We ran r2SCAN+rVV10 on tetragonal BaIrNiAs2 (100) (I-4m2) (10.0 Å thin film) and found that its work function is 3.6 eV.
We ran r2SCAN on a (110) slab of NiAl5 (around 8 angstroms thick, outermost aluminum swapped out for copper) and found that its work function is 4.4 eV.
We ran HISS on hexagonal Mn3Ge (10-11) (P6_3/mmc) (15.0 Å thin film) (remark: doubtful) and found that its work function is 3.9 eV.
When tetragonal Hf4IrAu (110) (P4/mmm) (4.6 Å thin film) is calculated with HSE06, the work function is 4.0 eV.
We ran r2SCAN on the (110) surface of Mg2YAg (F-43m) (12.4 Å film) and found that its work function is 3.5 eV.
When the (100) surface of SrPdAl3 (I4mm) (13.0 Å film) is calculated with r2SCAN+rVV10, the work function is 3.9 eV.
When tetragonal Mg4AgIn5 (110) (P4/mmm) (6.8 Å thin film) is calculated with HSE06 (remark: doubtful), the work function is 3.9 eV.
When a (10-11) slab of Mg8Ag6Sn (thickness t ≈ 13 Å (ordered-cell indices)) is calculated with PBEsol, the work function is 4.0 eV.
When tetragonal NbRh5In4 (101) (P4/mmm) (11.9 Å thin film) is calculated with HSE06, the work function is 3.8 eV.
We ran PBEsol on cubic SrNiSi (110) (P2_13) (8.8 Å thin film) and found that its work function is 2.5 eV.
We ran PBEsol on tetragonal LaRh2B2N (100) (I4/mmm) (5.8 Å thin film) and found that its work function is 4.0 eV.
We ran PBEsol on tetragonal Sc5ZrAu4 (110) (P4/mmm) (9.3 Å thin film) and found that its work function is 3.6 eV.